Calculated properties

amorphous Al2O3 with 7.2 OH per nm², reaction EtOH → OEt* + H* (by O-H scission; EtOH = ethanol), 1.11 nm² cell
functional: HSE06-D3(BJ)//r2SCAN+rVV10
remark: r2SCAN+rVV10 missed its lab check on barriers; one patch of a glass that a learned potential made; the slab has a lower form
E_TS − E_IS, with the adsorbed state as initial state (IS): 0.54 eV
transition-state energy relative to the separated reactants: -0.55 eV

adsorbate-free Mo(110), reaction SiH2Cl* → SiH2* + Cl* (further dissociation; following SiH2Cl2 → SiH2Cl* + Cl*; the grafted Si is bonded to three Mo of the surface), 1.12 nm² cell
functional: r2SCAN+rVV10
remark: not checked against measurements
activation energy barrier (E_a): 0.22 eV
reverse barrier height E_b,rev: 0.74 eV